First-principles data

## InNiSn (No. 131)
DFT-PBEsol results
near-Fermi-level density of states (DOS, window half-width ≈ 0.2 eV): 0.434 states/eV per atom
G_VRH: 37.09 GPa
E_Hill: 97.22 GPa
elastic stiffness constant C11: 139.0 GPa
elastic stiffness constant C12: 53.95 GPa
elastic stiffness constant C13: 59.52 GPa

## AgBS2 (No. 12)
DFT-PBEsol results
near-Fermi-level density of states (DOS, window half-width ≈ 0.2 eV): 0.316 states/eV per atom
G_VRH: 18.84 GPa
E_Hill: 50.70 GPa
Poisson's ratio (Hill): 0.345
speed of sound (longitudinal, polycrystalline): 4.268 km/s
aggregate shear-wave velocity VS: 2.074 km/s

## Fe4PdPt3 (I4/mmm)
DFT (r2SCAN) results
near-Fermi-level density of states (DOS, window half-width ≈ 0.2 eV): 0.593 states/eV per atom
spin polarization P close to the Fermi level: -58.87 %
largest local spin magnetic moment μ_spin: 3.288 μB

## BaZn (No. 123), cell parameters taken from BaMg
DFT-PBEsol results
near-Fermi-level density of states (DOS, window half-width ≈ 0.2 eV): 0.836 states/eV per atom
mean carrier speed at the Fermi energy: 5.505 10⁵ m/s
polarization-averaged intraband plasma energy: 4.293 eV
ab-plane unscreened plasma frequency: 4.300 eV
ωp ∥ c: 4.281 eV
directionally averaged resistivity–mean free path product: 16.39 10⁻¹⁶ Ω m²

## Mo3Rh (No. 71)
r2SCAN+SOC results
near-Fermi-level density of states (DOS, window half-width ≈ 0.2 eV): 0.953 states/eV per atom
mean carrier speed at the Fermi energy: 3.657 10⁵ m/s

## Cr3Si (No. 223), -3% biaxial strain parallel to (111)
DFT (r2SCAN) results
near-Fermi-level density of states (DOS, window half-width ≈ 0.2 eV): 0.621 states/eV per atom
average in-plane stress (tensile positive): -17.82 GPa

## HfCoCuAl (No. 25)
HSE12 results
near-Fermi-level density of states (DOS, window half-width ≈ 0.2 eV): 0.432 states/eV per atom
mean carrier speed at the Fermi energy: 5.209 10⁵ m/s

## BaRhGeSi2 (I4mm)
DFT (LDA) results
near-Fermi-level density of states (DOS, window half-width ≈ 0.2 eV): 0.412 states/eV per atom

## YSc2GaC (P4/mmm)
r2SCAN+rVV10 results
near-Fermi-level density of states (DOS, window half-width ≈ 0.2 eV): 0.148 states/eV per atom

## Mn2FeSn (No. 216)
DFT-PBEsol results
remark: doubtful
near-Fermi-level density of states (DOS, window half-width ≈ 0.2 eV): 0.468 states/eV per atom
mean carrier speed at the Fermi energy: 1.609 10⁵ m/s
spin polarization P close to the Fermi level: 85.99 %
G_VRH: 82.90 GPa
E_Hill: 211.1 GPa
elastic stiffness constant C11: 213.2 GPa

## HfCuSn (No. 186), under uniaxial strain of +2% in the [1-100] direction, other dimensions fixed
DFT (LDA) results
near-Fermi-level density of states (DOS, window half-width ≈ 0.2 eV): 0.390 states/eV per atom

## HfRuCoGa (No. 216)
DFT (r2SCAN) results
near-Fermi-level density of states (DOS, window half-width ≈ 0.2 eV): 0.109 states/eV per atom

## Ta8MnMo (P-1), at 5 GPa
optB88-vdW results
near-Fermi-level density of states (DOS, window half-width ≈ 0.2 eV): 0.902 states/eV per atom

## Hf2Sn (No. 140), cell parameters taken from Hf2Ge
vdW-DF-C09 results
near-Fermi-level density of states (DOS, window half-width ≈ 0.2 eV): 0.334 states/eV per atom

## FeCoAl2 (Fm-3m), at 15 GPa
DFT (r2SCAN) results
near-Fermi-level density of states (DOS, window half-width ≈ 0.2 eV): 0.644 states/eV per atom
mean carrier speed at the Fermi energy: 3.783 10⁵ m/s
G_VRH: 169.5 GPa
E_Hill: 417.8 GPa
elastic stiffness constant C11: 447.6 GPa
elastic stiffness constant C12: 167.0 GPa

## MgZrPtAg (No. 216)
hybrid DFT (HSE06) results
near-Fermi-level density of states (DOS, window half-width ≈ 0.2 eV): 0.532 states/eV per atom
mean carrier speed at the Fermi energy: 5.369 10⁵ m/s

## Ti2Ag (No. 139), under uniaxial strain of -1.5% in the [001] direction, other dimensions fixed
HSE12s results
near-Fermi-level density of states (DOS, window half-width ≈ 0.2 eV): 0.374 states/eV per atom
mean carrier speed at the Fermi energy: 5.202 10⁵ m/s
energy difference ΔE with respect to the unstrained lattice: 1.782 meV per atom
uniaxial stress (+ tensile, − compressive): -2.156 GPa

## Sr2Cr2OTe2F2 (I4/mmm), at 12 GPa
PBEsol+U results
near-Fermi-level density of states (DOS, window half-width ≈ 0.2 eV): 0.189 states/eV per atom
spin polarization P close to the Fermi level: 100 %
largest local spin magnetic moment μ_spin: 3.830 μB

## La3In2Ge (P-3m1)
DFT-PBEsol results
near-Fermi-level density of states (DOS, window half-width ≈ 0.2 eV): 0.515 states/eV per atom
G_VRH: 17.69 GPa
E_Hill: 48.12 GPa
elastic stiffness constant C11: 92.51 GPa
elastic stiffness constant C12: 51.62 GPa
elastic stiffness constant C13: 32.02 GPa

## LaYMn2Os2P4 (C222)
hybrid DFT (HSE06) results
near-Fermi-level density of states (DOS, window half-width ≈ 0.2 eV): 0.339 states/eV per atom
G_VRH: 102.9 GPa
E_Hill: 248.1 GPa
Poisson's ratio (Hill): 0.206
speed of sound (longitudinal, polycrystalline): 5.576 km/s
aggregate shear-wave velocity VS: 3.394 km/s

## Pb2CdSnTe4 (No. 99)
optPBE-vdW results
near-Fermi-level density of states (DOS, window half-width ≈ 0.2 eV): 0.120 states/eV per atom

## W5Al (No. 123), cell parameters taken from Cr5Al
DFT (r2SCAN) results
near-Fermi-level density of states (DOS, window half-width ≈ 0.2 eV): 0.706 states/eV per atom

## Li2AgIn (F-43m)
hybrid DFT (HSE06) results
near-Fermi-level density of states (DOS, window half-width ≈ 0.2 eV): 0.288 states/eV per atom
mean carrier speed at the Fermi energy: 11.71 10⁵ m/s

## SrCaN4 (No. 5)
HSE03 results
near-Fermi-level density of states (DOS, window half-width ≈ 0.2 eV): 0.406 states/eV per atom

## Hf2ZrGa3 (Cmmm)
DFT (LDA) results
near-Fermi-level density of states (DOS, window half-width ≈ 0.2 eV): 0.667 states/eV per atom

## TiNbMoCu (No. 216), +1% biaxial strain parallel to (001)
HSEsol results
near-Fermi-level density of states (DOS, window half-width ≈ 0.2 eV): 0.745 states/eV per atom
mean carrier speed at the Fermi energy: 4.171 10⁵ m/s
energy difference ΔE with respect to the unstrained lattice: 1.733 meV per atom
average in-plane stress (tensile positive): 2.007 GPa

## Ba2Mg3Zn (R-3m)
DFT (r2SCAN) results
near-Fermi-level density of states (DOS, window half-width ≈ 0.2 eV): 1.012 states/eV per atom
polarization-averaged intraband plasma energy: 3.592 eV
ab-plane unscreened plasma frequency: 3.442 eV
ωp ∥ c: 3.873 eV
directionally averaged resistivity–mean free path product: 14.26 10⁻¹⁶ Ω m²
ρ0λ within the basal plane: 15.83 10⁻¹⁶ Ω m²

## Sc3Si5 (No. 189)
hybrid DFT (HSE06) results
near-Fermi-level density of states (DOS, window half-width ≈ 0.2 eV): 0.297 states/eV per atom
G_VRH: 82.73 GPa
E_Hill: 196.8 GPa
elastic stiffness constant C11: 217.9 GPa
elastic stiffness constant C12: 54.17 GPa
elastic stiffness constant C13: 54.17 GPa

## Ir3Ga2Al (No. 123), (001) in-plane biaxial strain of +1.5%, no out-of-plane cell relaxation
hybrid DFT (HSE06) results
remark: doubtful: the average over energy may be far from the value at the Fermi level itself, and can even change the other way
near-Fermi-level density of states (DOS, window half-width ≈ 0.2 eV): 0.214 states/eV per atom

## WZrC2 (No. 166)
r2SCAN+SOC results
near-Fermi-level density of states (DOS, window half-width ≈ 0.2 eV): 0.275 states/eV per atom
mean carrier speed at the Fermi energy: 6.103 10⁵ m/s

## BaAuGa3 (No. 107)
DFT-PBEsol results
near-Fermi-level density of states (DOS, window half-width ≈ 0.2 eV): 0.418 states/eV per atom
G_VRH: 32.03 GPa
E_Hill: 82.48 GPa
elastic stiffness constant C11: 102.3 GPa
elastic stiffness constant C12: 34.87 GPa
elastic stiffness constant C13: 52.26 GPa

## VMo2CrO6 (No. 146)
hybrid DFT (HSE06) results
near-Fermi-level density of states (DOS, window half-width ≈ 0.2 eV): 0.281 states/eV per atom